Q: What does HSE06 give for half-Heusler HfPtGe?
A: The computed minimum direct energy gap is 2.089 eV.

Q: What does r2SCAN give for Rb2PdF3Cl (space group Amm2)?
A: The static k value is 5.

Task: estimate the r2SCAN result for FrGe2F5 (space group I4/mmm, tetragonal).
Answer: me* 2.68 m_0

Q: What does r2SCAN give for SrRu2O6 (space group P-31m, trigonal) (applied [1-100]–[0001] shear of +0.75%)?
A: The average nearest-neighbor distance is 1.995 Å, the d_min(Sr–first shell) is 2.524 Å and the longest Sr–X distance (X = first-shell neighbor) is 2.547 Å.